RPBE-D3//r2SCAN+rVV10 predicts that H₂S on the clean, siloxane-closed (0001) surface of α-quartz SiO₂ (molecular adsorption, coverage 0.70 nm⁻²) (remark: not checked against measurements) has an adsorption energy E_ads (negative = exothermic) of -0.21 eV. RPBE//rev-vdW-DF2 gives loss of one Cl atom from adsorbed Al(CH₃)₂BrCl to the surface, forming Al(CH₃)₂Br* and Cl*, on Al-terminated Al₃Ta(110) (remark: an earlier saddle may be higher) an E_TS − E_IS, with the adsorbed reactant as initial state of 0.73 eV. optB88-vdW//r2SCAN+rVV10 predicts that the reaction Ru(dmbd)(CO)3 → C9H9O3Ru* + H* (by C-H scission; Ru(dmbd)(CO)3 = tricarbonyl(2,3-dimethylbutadiene)ruthenium) at a full inhibitor layer of bis(dimethylamino)dimethylsilane (bound by SiMe2(NMe2)2 → SiC6H17N2* + ½ H2; 1.9 per nm²) on Ru(0001) (clean surface) (in-plane cell area 1.57 nm²) (remark: not checked against measurements; the inhibitors move aside, over an unknown barrier) has an energy change of reaction from isolated reactants to adsorbed products of 0.05 eV. harmonic transition-state theory on optB88-vdW//rev-vdW-DF2 predicts that MoOBr* dissociation to MoO* + Br* over the hexagonal MoSi₂(101̄1) surface with Si termination (remark: the same calculation in rev-vdW-DF2 missed its lab check on barriers; the surface itself rearranges) has a base-10 logarithm of the forward reaction rate constant in s⁻¹ at 200 °C of 1.1, a base-10 logarithm of the forward reaction rate constant in s⁻¹ at 300 °C of 3.1, a base-10 logarithm of the forward reaction rate constant in s⁻¹ at 400 °C of 4.5 and a lg(k_rev/s⁻¹) at 300 °C, site-normalised, unit coverages of 5.9. r2SCAN-D4//PBE0-D3(BJ) gives the gas-phase reaction Ti(C5Me5)(OMe)3 + NH3 → Ti(C5Me5)(NH2)(OMe)2 + MeOH (remark: not checked against measurements; the saddle lies below the separated products; the barrier from the reactants' complex may be much higher) a Δ‡H (one step, 298 K, from separated reactants) of 48.7 kJ/mol. r2SCAN+rVV10 gives silicon-doped HfO₂ in the polar Pca2_1 phase, Si on 6.25% of cation sites ((001) thin film, in-plane biaxial strain -2%, one Hf₃₀Si₂O₆₄ quasirandom supercell, homogeneous ferroelectric switching along the polar/spacer layer-exchange path) (remark: not checked against measurements) a ferroelectric switching barrier of 59.5 meV per formula unit, an energy of the switched state referenced to the as-built state, dopants staying on the same sites of 0.0 meV per formula unit and a P_s = ΔP/2 along the c axis of 50.2 μC/cm². ωB97M-V//ωB97X-D3(BJ) predicts that the gas-phase ion-pair formation e⁻ + AlMe2(vinyl) → AlMe(vinyl)⁺ + CH3⁻ + e⁻ (remark: not checked against measurements) has a thermodynamic threshold (T = 0 K) of 9.66 eV. r2SCAN predicts that O on Se's site in 2H-WSe2 (P63/mmc) (2H polytype, at the measured lattice, charge 0, C3v symmetry, local vibrational mode: the 3rd highest of 3, mostly of atoms other than the defect's O, in a phonon gap) (remark: its lab check passed, but had no case like this) has an ω_harm of 157 1/cm. rev-vdW-DF2 predicts that Sc-terminated ScSi(010) with one Sc atom in the surface plane replaced by W (axes c < a < b) has a z(W) − z(top atoms of clean surface) of -0.41 Å, a shift of W from its lattice site of 0.41 Å, a r(W–nearest Si) of 2.63 Å, a r(W–nearest Sc) of 2.87 Å, a net charge on tungsten (Bader partitioning) of -0.03 e and a max. host atom displacement of 0.09 Å. r2SCAN+rVV10 predicts that the reaction Si-C + HF → Si-F + H-C of one molecule with one Si-C bond in Si₄₂C₁₀O₆₄ model of amorphous silicon oxycarbide containing 9 at.% carbon and no hydrogen (at one 1.89 Å bond picked as typical, with the attacked Si bonded to 3 O and 1 C, and the leaving C to 4 Si at angles of 107°, 114° and 117° to the bond, in the product) (remark: the glass is a bond-switching model) has a net Bader charge of the silicon atom under attack of 3.25 e, a Bader charge on the leaving C atom of -2.11 e, an atoms-in-molecules (AIM) net charge of the molecule's fluorine of -0.86 e and a net atomic charge of the transferred H from Bader analysis of 0.01 e. optB88-vdW//rev-vdW-DF2 gives the HF/Mo(321) adsorption system (remark: the same calculation in rev-vdW-DF2 missed its lab check on binding energies) a harmonic-oscillator adsorption free energy at 10 Pa, 200 °C of 0.43 eV, a harmonic-oscillator adsorption free energy at 10 Pa, 300 °C of 0.64 eV and a harmonic-oscillator adsorption free energy at 10 Pa, 400 °C of 0.84 eV. r2SCAN+rVV10 gives a loss peak (mostly the Si-H stretch of SiH bonded to two Ge and Si) in the infrared difference spectrum (after less before, reacting groups only, field normal to the surface, 20 cm-1 line width) of the step Si-H* + Hf(NMe2)4 → Si-Hf(NMe2)3* + HNMe2 on H/Si₀.₅Ge₀.₅(100)-(2×1) with two H per dimer (one on each atom) (1.2 nm² per periodic cell) (remark: one random arrangement of the alloy; the product may have lower forms) a harmonic vibrational wavenumber ν̃ of 2161 1/cm. harmonic transition-state theory on rev-vdW-DF2 predicts that the reaction Ti(NH)Cl3* → TiCl3* + NH* on N/Ti-terminated TiN(100) (remark: this method missed its lab check on barriers) has a base-10 logarithm of the forward reaction rate constant in s⁻¹ at 200 °C of -13.6, a base-10 logarithm of the forward reaction rate constant in s⁻¹ at 300 °C of -9.0, a base-10 logarithm of the forward reaction rate constant in s⁻¹ at 400 °C of -5.7 and a lg(k_rev/s⁻¹) at 300 °C, site-normalised, unit coverages of 7.3. r2SCAN predicts that an O atom (bonded to 1 In and 3 Ga; 2.93 Å from the defect) at an O vacancy holding one H (charge -1; as H on metal; the missing O was bonded to 2 In, 1 Ga and 1 Zn; nearest metals Zn at 1.6 Å, Ga at 2.2 Å, In at 2.4 Å, Ga at 3.1 Å and In at 3.3 Å) in InGaZnO₄ (amorphous) (remark: not checked against measurements; a learned potential made the glass; metals trap two of the electrons, and in HSE06 such forms are almost never as stable as charge +1; without the cell's charged background, about 0.2 eV higher per unit of positive charge; with the core hole its sign may differ) has an initial-state chemical shift of the O 1s binding energy from its mean in the defect-free film of 0.45 eV and a ΔE_B(O 1s, initial state) with respect to the same site in the defect-free cell of 0.11 eV. rev-vdW-DF2 gives CH3CH2CHC adsorbed on Co/Si-terminated CoSi(100) (remark: this method missed its lab check) a ΔE_form (ref. CH₄(g) and H₂(g)) of 3.37 eV. scalar-relativistic r2SCAN gives an isolated pair of neutral In and Ba atoms (lowest electronic state found) a highest occupied one-electron energy level at an internuclear separation of 2.4 Å of -2.93 eV, a highest occupied one-electron energy level at an internuclear separation of 2.6 Å of -3.03 eV and a highest occupied one-electron energy level at an internuclear separation of 2.8 Å of -3.15 eV.